Computed values

GaF₃(011̄2) with a single GaF₃ unit added, reaction Ga(OCH3)* + 2 F* → GaF2(OCH3)(g) at the added Ga atom (originally bonded to 6 F), 2.01 nm² surface cell / HSE06-D3(BJ)//r2SCAN+rVV10 (remark: not checked against measurements; a state may be metastable) / energy to desorb the etch product 3.11 eV
fluorinated m-HfO₂(1̄11) with 18.3 F/nm², reaction Hf(N2H4)2* + 4 F* → Hf vacancy + HfF4(N2H4)2(g) at a top Hf atom (originally bonded to 6 F; already out on the surface, 6.3 Å from its lattice site), on a reconstructed surface, cell area 1.31 nm² / ωB97M-V//r2SCAN+rVV10 (remark: not checked against measurements; the surface has many rebuilt forms, and lower ones may exist; the surface is metastable, as it has a lower form) / energy to desorb the etch product 3.61 eV